With r2SCAN + T-matrix and Boltzmann transport, we obtain for Er on Ga's site in wurtzite GaN [P63mc] (neutral, 1e20 defects/cm³) (remark: this method missed its lab check) a mean phonon-defect scattering rate from the mass change alone (1 THz) of 0.099 ns⁻¹, a mean phonon-defect scattering rate from the mass change alone (1.5 THz) of 0.60 ns⁻¹, a mean phonon-defect scattering rate from the mass change alone (2 THz) of 2.6 ns⁻¹, a mean phonon-defect scattering rate from the mass change alone (3 THz) of 41 ns⁻¹, a mean phonon-defect scattering rate from the mass change alone (4 THz) of 87 ns⁻¹ and a mean phonon-defect scattering rate from the mass change alone (6 THz) of 30 ns⁻¹.

Calculations on the reaction Hf(NEtMe)4 → Hf(NEtMe)3* + NEtMe* (Hf(NEtMe)4 = tetrakis(ethylmethylamido)hafnium) on OH-terminated a-WO3 (4.1 OH/nm²) as a model for tungsten native oxide (surface cell area 1.46 nm², p = 10 Pa) with transition-state theory on r2SCAN+rVV10 (remark: this method missed its lab check on sticking probabilities; from a constrained structure, not a true saddle; one patch of a glass that a learned potential made; with estimated vibrations) yield a log10 of the prefactor of the reaction from the adsorbed state in s⁻¹ (250 °C) of 13.1 and a log10 of the rate constant of the reaction from the adsorbed state in s⁻¹ (250 °C) of 9.5.

Calculations on CHCHCHCHCH_ads → CHCHCCHCH_ads + H_ads on aluminum-terminated theta-phase CuAl2(001) with harmonic transition-state theory on rev-vdW-DF2 (remark: this method missed its lab check on barriers) yield a log10 of the forward rate constant in s⁻¹ (200 °C) of 3.8, a log10 of the forward rate constant in s⁻¹ (300 °C) of 5.5, a log10 of the forward rate constant in s⁻¹ (400 °C) of 6.8 and a log10 of the backward rate constant in s⁻¹ (300 °C, per site at unit coverages) of 5.3.

Calculations on the reaction [C5H7O2]* + Hf(OtBu)4 → OtBu* + [C5H7O2]Hf(OtBu)3 (Hf(OtBu)4 = tetrakis(tert-butoxo)hafnium) at a full inhibitor layer of acetylacetone (enol) (bound by Hacac + NH2* → C5H7O2* + NH3; 3.4 per nm²), less one molecule per cell, on a-Si3N4 surface bearing 4.3 NH2 groups and 4.3 NH groups per nm² (surface cell area 1.16 nm², p = 10 Pa) with transition-state theory on HSE06-D3(BJ)//r2SCAN+rVV10 (remark: not checked against measurements; crowded by its periodic images; from a constrained structure, not a true saddle; its edge-sharing tetrahedra may be unusually reactive; one patch of a glass that a learned potential made; the slab has a lower form; with estimated vibrations) yield a log10 of the rate constant of the reaction from the adsorbed state in s⁻¹ (250 °C) of -38.5.

Calculations on α-ditantalum carbide (r2SCAN-optimized geometry) with r2SCAN + Boltzmann transport with a constant mean free path (remark: this method missed its lab check) yield an apparent carrier density from the size of the mean Hall coefficient at 295 K of 0.461 ×10²² cm⁻³ and a Hall mobility at 295 K per nm of mean free path of 6.16 cm²/(V s).

Calculations on an O atom (neighbours In at 2.13 Å (which has 5 O), In at 2.16 Å (6 O), In at 2.22 Å (5 O), In at 2.31 Å (6 O)) in amorphous In-Ga oxide (In:Ga = 3:1) (defect-free, quenched sample 3, 1 eV broadening, energy scale calibrated to ZnO's measured peak) with LAK with a full core hole on r2SCAN geometries (remark: such values missed their lab check; a learned potential made the glass) yield an onset of the O K-edge absorption (where the cross-section reaches 0.25 Mb) of 531.65 eV, a centroid of the O K-edge absorption (over 528 to 548 eV) of 538.16 eV, a peak energy of the O K-edge absorption (1st of 3 peaks) of 533.2 eV, a peak energy of the O K-edge absorption (2nd of 3 peaks) of 539.1 eV and a peak energy of the O K-edge absorption (3rd of 3 peaks) of 546.2 eV.

With r2SCAN+rVV10, we obtain for one Na atom on free-standing monolayer 1T-PtSe2 with one Se vacancy in the upper face (where it lands from above, in a periodic sheet of 47 atoms) a highest filled level relative to the vacuum (on the atom's side) of -4.69 eV and a lowest empty level relative to the vacuum (on the atom's side) of -4.35 eV.

With DD-PBE0 on HSE06 geometries, we obtain for Fe_In in bixbyite indium sesquioxide (charge +1, spin 2, on the In site with 6 O at a mean 2.19 Å, about C2 symmetry, nucleus: In with 6 O at 2.16 to 2.32 Å, 3.81 Å from the atom with the most spin, mean of 2 alike) a quadrupole coupling eQVzz/h of ¹¹⁵In of 187 MHz and a net spin on the atom (in its Voronoi cell) of 0.003 electrons.

With r2SCAN+rVV10, we obtain for the reaction RuCp2 → C10H9Ru* + H* (by C-H scission; RuCp2 = bis(cyclopentadienyl)ruthenium) on TiN(111), with a full layer of O in the places of the next N, and H on one O in three (0.93 nm² cell) (remark: a structure isn't fully relaxed) a H-O distance at the transition state (a bond that the reaction forms) of 2.11 Å, a C-O distance at the transition state (a bond that the reaction forms) of 1.38 Å, a C-H distance at the transition state (a bond that the reaction breaks) of 1.37 Å and a lower bound on the transition state's imaginary frequency of 614 cm-1.

With rev-vdW-DF2, we obtain for a pseudomorphic Zn overlayer on Rh(111) (remark: the same calculation in r2SCAN+rVV10 missed its lab check on wetting) an energy per atom to add monolayer 1 from the unstrained bulk metal (negative if it wets) of -0.84 eV, an energy per atom to add monolayer 2 from the unstrained bulk metal of -0.10 eV, an energy per atom to add monolayer 3 from the unstrained bulk metal of -0.03 eV, a change in surface energy from the first monolayer, against the bulk metal of -2.14 J/m², a binding energy per atom of the first monolayer against free atoms (positive if bound) of 1.94 eV and an energy per atom to bury the first monolayer under the substrate's top layer of 0.27 eV.

Calculations on brookite TiO2(100) (Pbca, free-standing slab, 6 cation layers) (Miller indices referred to a 9.2 × 5.4 × 5.1 Å cell, 1 NH3 adsorbed per 28 Å² surface cell on each side) with r2SCAN+rVV10 (remark: not checked against measurements; sensitive to the arrangement of H) yield a magnitude of the difference between its faces' vacuum levels of 0.00 eV and a change in ionisation energy from the bare film (from the bulk band edge, mean of both faces) of -1.89 eV.

With r2SCAN+rVV10, we obtain for lone lead adatom on suspended monolayer 1H-WSe2 with a tungsten monovacancy (binding site reached from above the sheet) (remark: this method missed its lab check) a height above the sheet's mid-plane of 3.10 Å.

With a collision-limit estimate on PBE0-D3(BJ), we obtain for the gas-phase reaction WO3 → WO2 + O (remark: not checked against measurements) a log10 of an upper bound on the high-pressure rate constant in s⁻¹ (200 °C) of -46.8, a log10 of an upper bound on the high-pressure rate constant in s⁻¹ (300 °C) of -35.6 and a log10 of an upper bound on the high-pressure rate constant in s⁻¹ (400 °C) of -27.7.

With DD-PBE0, we obtain for nitrogen substituting for oxygen in amorphous InGaZnO4 generated with a cooling rate of 270 K/ps (Fermi level at the conduction band edge, reference states ½N2 and ½O2, oxygen site with original nearest neighbors Ga (1.82 Å) and In (2.13, 2.18 Å)) (remark: a learned potential made the glass; not checked against measurements, and a related check on crystals missed; a single hole may be bound too weakly; one site in one model) a formation energy (charge 0) of 4.51 eV.

With DFT-HSE06, we obtain for Sn_Si in β-moly disilicide [P6_222] (remark: this method missed its lab check) an only stable charge of 0.00 e.

Calculations on Mn_W in tungstenite (tungsten disulphide) [P6_3/mmc] (growth conditions chosen to minimise the dopant's formation energy, chemical potentials of -2.13 eV (Mn) and -2.34 eV (W) referenced to the elements) with r2SCAN+rVV10 with HSE06 band edges (remark: a lower state may be missing; the defect may not keep this charge in a larger cell; not checked against measurements) yield a formation energy with Fermi level at valence band top (charge -3) of 6.13 eV.